Calculated properties

When LiNa7Te4 in P-43m, #215 is calculated with HSE06 (remark: doubtful: it includes the strain energy of another functional's geometry), the energy of mixing from Li2Te and Na2Te in the Fm-3m structure is 15.82 meV/atom.